Compound	Symmetry	System	Method	Remark	Result
InNi<sub>2</sub>O<sub>6</sub>Pb (0001)	R3	-	DFT-r2SCAN	-	surface energy γ 1.22 J/m²
Sc2ZnGe2	P4/mbm	(301) surface	DFT-r2SCAN	-	surface energy γ 1.26 J/m²
MnO<sub>6</sub>Sn<sub>2</sub>	P4<sub>2</sub>/mnm	-	DFT-HSE06	-	volume per atom 11.0 Å3/atom
stannite-type CdCu<sub>2</sub>SiTe<sub>4</sub>	-	-	Boltzmann equation in r2SCAN+rVV10	-	off-diagonal fraction κ<sub>OD</sub>/κ<sub>L</sub> at 300 K (BTE, r2SCAN) 1.95 %; κ<sub>lat</sub> anisotropy (most conductive over least conductive direction) at T = 300 K in r2SCAN with a dispersion correction 1.27; lattice thermal conductivity along the least conductive direction at 300 K (dispersion-corrected r2SCAN) 4.28 W/(m K); mode-averaged phonon linewidth normalized by frequency at 300 K in r2SCAN with van der Waals corrections 1.6 %; isotropic average of the lattice thermal conductivity tensor at 300 K (Boltzmann transport, r2SCAN meta-GGA) 5.04 W/(m K)
Ga<sub>4</sub>O<sub>8</sub>Ti	C2/m	-	r2SCANh	without LO-TO splitting	top zone-centre optical mode 821 cm⁻¹
InP3O9	Cc	-	DFT-r2SCAN	without LO-TO splitting	top zone-centre optical mode 1328 cm⁻¹
Ag<sub>8</sub>NdZn<sub>4</sub>	I4/mmm	-	DFT-r2SCAN	-	bulk elastic modulus 97 GPa
GaLuO<sub>3</sub>	P6<sub>3</sub>cm	-	DFT-HSE06	without LO-TO splitting	top zone-centre optical mode 727 cm⁻¹